Simulation summary

At the DFT (r2SCAN) level, GeSi2 (P-3m1) (biaxially strained by +0.5% in the (0001) plane) shows a strain normal to the (0001) plane of -0.174 %.
According to DFT (r2SCAN), ordered Mg0.5Cd0.5S0.5Se0.5 (P3m1) (biaxially strained by -0.5% in the (0001) plane) has a strain normal to the (0001) plane of 0.440 %.
At the r²SCAN+D3(BJ) level, ordered WTiS3.5Se0.5 (P3m1) (biaxially strained by -1.5% in the (0001) plane) shows a strain normal to the (0001) plane of 0.527 %.
At the DFT (r2SCAN) level, LaYO3 (P3m1) (-0.75% biaxial strain in the (0001) plane) shows a strain normal to the (0001) plane of 0.866 %.